Formula & Case & Theory & Remark & Bader charge of Ta (ground state) [e] & Bader charge of Ta (with the core hole, counting its charge) [e] & Range of the initial-state Ta 4f7/2 shifts over the like atoms (highest less lowest) [eV] \\
\hline
bare cubic TaN(100), distorted & surface Ta atom (bonded to H and 5 N, and to B of the adsorbate; 0.6 Å below the adsorbate-free surface's top heavy atom; one of 2 alike) beside reacted B2H6 (rearranged), coverage 0.65 per nm² & r²SCAN on r²SCAN+rVV10 geometries & the thin slab distorts; the surface is metastable, as it has a lower form; other products may be lower & 1.70 & 1.20 & 0.08 \\